compound; system; functional; remark; charge-state transition level (0/2-) under the CBM [eV]; charge-state transition level (0/2-) referenced to the VBM [eV]
oxygen interstitial in a-InGaZnO4; at a site where it rests at charge 0 as a peroxide ion, with O bonded to In at 2.15 Å, Ga at 2.20 Å, In at 2.30 Å, and O bonded to Ga at 1.95 Å, Zn at 2.13 Å; HISS; "a learned potential made the glass; not checked against measurements, and a related check on crystals missed; one site in one model; includes a lasting rearrangement of the glass"; 0.94; 2.35